DFT results

At the DFT-r2SCAN level, a (0 1 0)-oriented surface of IrZnGa [Fdd2] shows a vacuum work function of 4.83 eV.
According to r2SCAN+rVV10, a (1 0 0)-oriented surface of NdPO4 [I4_1/amd] has a surface formation energy of 0.87 J m-2.
At the TASK level, ZnInON [Pca21] shows a calculated TASK lowest direct band gap minus fundamental band gap of 0.00 eV.
According to DFT-r2SCAN, Ta7Re4B4 [Immm] has a total magnetic moment per atom of 0.00 Bohr magnetons per atom.
At the DFT-r2SCAN level, the (201) surface of Bi3S4Cl [P21/m] shows a surface formation energy of 0.10 J m-2.
According to DFT-r2SCAN, a (1 1 1)-oriented surface of NiRuAl2 [P4/mmm] (nonmagnetic calculation) has a vacuum work function of 4.81 eV.
At the DFT-r2SCAN level, FeB2 [P6/mmm] shows a total magnetic moment per atom of 0.63 Bohr magnetons per atom.
At the Boltzmann equation in the hybrid HSE06 level, CsTaF6 [R-3] (temperature: 300) (remark: relaxed again to a volume 11% larger than its try's) shows an average phonon broadening relative to mode frequency at room temperature from the BTE with the HSE06 hybrid functional of 69.19 %.
At the r2SCAN+U level, Mg3MnO4 [Cmmm] (temperature: 300) shows a r2SCAN+U BTE 4ph share of heat-carrying phonon scattering at room temperature of 8.0 % and a phonon mean free path at 50% cumulative lattice thermal conductivity at room temperature (BTE, r2SCAN+U) of 62.1 nm.
According to r2SCAN+rVV10, a (1 0 0)-oriented surface of InPb2Bi [P4/mmm] has a surface formation energy of 0.48 J m-2.
According to r2SCAN+rVV10, MgZnTe2 [P-4m2] has a G of 17 GPa and a modulus of elasticity of 46 GPa.
According to HSE06+D3, SOF2 [Cm] has a total magnetic moment per atom of 0.00 Bohr magnetons per atom.